Compound	System	Theory	Remark	¹⁷O quadrupolar coupling constant C_Q [MHz]	Asymmetry ηQ of the quadrupole coupling tensor
a-InGaZnO4	O atom (bonded to 1 In, 1 Ga and 2 Zn; 3.19 Å from the defect) at interstitial H (charge -1; as a hydroxyl; nearest metals In at 2.5 Å, Ga at 2.6 Å, Ga at 2.7 Å, In at 2.8 Å and Ga at 2.9 Å)	r2SCAN	such values missed their lab check; a learned potential made the glass; metals trap two of the electrons, and in HSE06 such forms are almost never as stable as charge +1; the sign means little, as η is near 1	3.87	0.93